KAsO3 in Pbcn
functional: G0W0 with the Bethe-Salpeter equation (from r2SCAN)
calculated optical gap by G0W0 and the Bethe-Salpeter equation: 5.44 eV
energy of the lowest direct exciton by G0W0 and the Bethe-Salpeter equation: 5.44 eV
calculated binding energy of the exciton that the optical gap counts: 1.38 eV

BeSiO3 in Ibca
functional: G0W0 with the Bethe-Salpeter equation (from r2SCAN)
calculated optical gap by G0W0 and the Bethe-Salpeter equation: 8.47 eV
energy of the lowest direct exciton by G0W0 and the Bethe-Salpeter equation: 8.47 eV
calculated binding energy of the exciton that the optical gap counts: 0.95 eV

KSiBO4 in Cm
functional: G0W0 with the Bethe-Salpeter equation (from r2SCAN)
calculated optical gap by G0W0 and the Bethe-Salpeter equation: 7.56 eV
energy of the lowest direct exciton by G0W0 and the Bethe-Salpeter equation: 7.63 eV
calculated binding energy of the exciton that the optical gap counts: 0.94 eV

Rb2S2 in Immm
functional: G0W0 with the Bethe-Salpeter equation (from r2SCAN)
remark: estimated for the indirect exciton, with the direct one at 2.74 eV
calculated optical gap by G0W0 and the Bethe-Salpeter equation: 2.50 eV

rubidium germyl in Pnma
functional: G0W0 with the Bethe-Salpeter equation (from r2SCAN)
calculated optical gap by G0W0 and the Bethe-Salpeter equation: 3.97 eV
energy of the lowest direct exciton by G0W0 and the Bethe-Salpeter equation: 3.97 eV
calculated binding energy of the exciton that the optical gap counts: 0.65 eV

Tl3VO4 in Imm2
functional: G0W0 with the Bethe-Salpeter equation (from r2SCAN)
remark: estimated for the indirect exciton, with the direct one at 3.51 eV
calculated optical gap by G0W0 and the Bethe-Salpeter equation: 3.33 eV

MgPH2Br in P2221
functional: G0W0 with the Bethe-Salpeter equation (from r2SCAN)
calculated optical gap by G0W0 and the Bethe-Salpeter equation: 4.71 eV
energy of the lowest direct exciton by G0W0 and the Bethe-Salpeter equation: 4.71 eV
calculated binding energy of the exciton that the optical gap counts: 0.96 eV

ScAl(SH)2S2 in P1
functional: G0W0 with the Bethe-Salpeter equation (from r2SCAN)
remark: estimated for the indirect exciton, with the direct one at 3.74 eV
calculated optical gap by G0W0 and the Bethe-Salpeter equation: 3.64 eV

Sr2PCl in R-3m
functional: G0W0 with the Bethe-Salpeter equation (from r2SCAN)
calculated optical gap by G0W0 and the Bethe-Salpeter equation: 2.55 eV
energy of the lowest direct exciton by G0W0 and the Bethe-Salpeter equation: 2.55 eV
calculated binding energy of the exciton that the optical gap counts: 0.30 eV

CaTiO3 in R-3
functional: G0W0 with the Bethe-Salpeter equation (from r2SCAN)
calculated optical gap by G0W0 and the Bethe-Salpeter equation: 4.90 eV
energy of the lowest direct exciton by G0W0 and the Bethe-Salpeter equation: 4.90 eV
calculated binding energy of the exciton that the optical gap counts: 1.07 eV
observed: CaTiO3 (perovskite, Pnma): band gap 3.49 eV (commercial sample)

cubic perovskite potassium metatantalate
functional: G0W0 with the Bethe-Salpeter equation (from r2SCAN)
remark: estimated for the indirect exciton, with the direct one at 4.34 eV
calculated optical gap by G0W0 and the Bethe-Salpeter equation: 3.64 eV
observed: band gap 3.6 eV (perovskite)